Computed values

Calculations on SrBa2SeO6 [R-3] (fixed Ba2SrTeO6 cell) with r2SCAN meta-GGA (remark: doubtful) yield a hole effective mass (harmonic mean over directions) of 2.204 m_e.